DFT results

Hf2Ti6C5 (Cm), neutral Ti vacancy (site 3 of 4), 26-atom cell | optPBE-vdW | density of states within about 0.4 eV of the Fermi energy: 0.606 states/eV per atom
ULi2Br6 (P-31c), two-dimensional (2D) nanosheet, 2 layers | LDA+U (remark: not the ground state) | largest single-site spin moment (m_max): 1.937 μ_B